ScFe2Si2 (space group Pbcm) by r2SCAN shifted to the HSE06 gap => static index of refraction (electronic only) 6.26, high-frequency dielectric constant ε∞ 39.2, refractive index at a wavelength of 589 nm 3.81, static electronic birefringence 0.704, Δn(589 nm) 0.388, lowest photon energy with direct absorption coefficient α_dir ≥ 1 μm⁻¹ 0.39 eV
Ag3BiSe3 (space group R3c) by r2SCAN+rVV10 shifted to the HSE06 gap => static index of refraction (electronic only) 3.28, high-frequency dielectric constant ε∞ 10.8, refractive index at a wavelength of 589 nm 4.22, static electronic birefringence 0.073, Δn(589 nm) 0.173, lowest photon energy with direct absorption coefficient α_dir ≥ 1 μm⁻¹ 1.76 eV